formula, system, functional, remark, result
bare W(110) slab, "reaction [C6H5N]H* + SiH2(NEt2)2 → [C6H5N]SiH2(NEt2)* + HNEt2 (SiH2(NEt2)2 = bis(diethylamino)silane) at a full inhibitor layer of aniline (bound by aniline → C6H6N* + ½ H2; 2.7 per nm²), 1.48 nm² cell, gas at 10 Pa", transition-state theory on r²SCAN+rVV10, not checked against measurements; an unconfirmed saddle; with estimated vibrations, "log10 of the forward prefactor in s⁻¹ at 250 °C, with the adsorbed state as the initial state 12.2; log10 of the rate constant from the adsorbed state in s⁻¹ at 250 °C -2.5"
bare TiN(100), "reaction TiI4 → TiI3* + I* at a full inhibitor layer of aniline (bound by aniline → C6H6N* + ½ H2; 4.5 per nm²), 1.78 nm² cell, gas at 10 Pa", transition-state theory on r²SCAN+rVV10, not checked against measurements; an unconfirmed saddle; with estimated vibrations, "log10 of the forward prefactor in s⁻¹ at 400 °C, with the adsorbed state as the initial state 12.3; log10 of the rate constant from the adsorbed state in s⁻¹ at 400 °C -2.0"
non-crystalline Ta2O5 with 4.7 surface OH groups per square nanometer, "reaction MoCl5 → MoCl4* + Cl* at a full inhibitor layer of (dimethylamino)trimethylsilane (bound by SiMe3(NMe2) + H* → SiC3H9* + C2H7N; 3.9 per nm²), 1.27 nm² cell, gas at 10 Pa", transition-state theory on r²SCAN+rVV10, "not checked against measurements; from a constrained structure, not a true saddle; includes a rearrangement of the surface; one patch of a glass that a learned potential made; the slab has a lower form; with estimated vibrations", "log10 of the forward prefactor in s⁻¹ at 400 °C, with the adsorbed state as the initial state 12.4"
non-crystalline HfO2 with 6.7 surface OH groups per square nanometer, "reaction Si(nPr)Cl3 → Si(nPr)Cl2* + Cl* (Si(nPr)Cl3 = trichloro(propyl)silane), 1.19 nm² cell, gas at 10 Pa", transition-state theory on r²SCAN+rVV10, this method missed its lab check on sticking probabilities; a lower path may exist; includes a rearrangement of the surface; one patch of a glass that a learned potential made; other bonds change too; with estimated vibrations, "log10 of the forward prefactor in s⁻¹ at 250 °C, with the adsorbed state as the initial state 12.9; log10 of the rate constant from the adsorbed state in s⁻¹ at 250 °C 7.8"